InGa2N3 (Cmc21) by PBEsol => a-axis length 9.905 angstrom, b-axis length 5.713 angstrom, c 5.335 angstrom, ρ 6.519 g/cm3, average nearest-neighbor distance ⟨dNN⟩ 1.982 angstrom, minimum interatomic distance 1.947 angstrom
hafnium mononitride (P6₃/mmc), (101̄0) slab, 8.1-Å-thick slab by PBEsol => surface energy γ 2.4 J/m2
3C-germanium carbide by r2SCAN => a-axis length 4.571 angstrom
Pd3Cu3In2 (Pmm2) by PET-MAD-S 1.6 (machine-learned potential) => shear modulus (VRH average) 40.62 GPa, Young's modulus (Voigt–Reuss–Hill average) 109.9 GPa, ν_VRH 0.353